Q: What does DFT-PBEsol give for a two-dimensional crystal of Hf2Zr2Se5S3?
A: The valence band maximum below the vacuum level is 5.70 eV.

Q: What does DFT-PBE give for the (100) face of MnP [Pnma, orthorhombic] (5.1 Å thick film)?
A: The workfunction is 4.66 eV.

Q: What does DFT (LDA) give for Bi_Zn (site 1 of 3) in BeZnO2 [P3m1, trigonal] (1 of 12 replaced)?
A: The computed largest gap near EF is 1.364 eV and the computed HOMO-LUMO energy gap ΔEHL is 0.000 eV.

As measured, NiAl (Pm-3m) has a formation enthalpy of -0.6141 eV/atom (298 K).
Task: estimate the DFT-PBE result for NiAl [R-3m, rhombohedral] (remark: doubtful: it includes the strain energy of another functional's geometry).
Answer: formation energy per atom -0.41 eV per atom

Task: estimate the PBE+D3(BJ) result for a two-dimensional crystal of alpha-AgF2 [Pbca, orthorhombic] (layer count 2).
Answer: electronic density of states near the Fermi level (within about 0.2 eV) 0.626 states/eV per atom

Task: estimate the PET-OMat-S (machine-learned potential) result for the (100) face of HfTiAg [I4mm, tetragonal] (4.6 Å thick film).
Answer: surface formation energy 1.71 J/m2

Q: What does r2SCAN+D3(BJ) give for W4As4I3Br [Pm, monoclinic]?
A: The electronic density of states near the Fermi level (within about 0.4 eV) is 0.422 states/eV per atom and the energy of mixing ΔE_mix (reference states: WAsI and WAsBr, both in space group Pm) is -9.098 meV/atom.

Task: estimate the DFT-PBE result for TaMoN2 [P-3m1, trigonal].
Answer: electronic density of states near the Fermi level (within about 0.2 eV) 0.388 states/eV per atom and average Fermi velocity 6.210 10⁵ m/s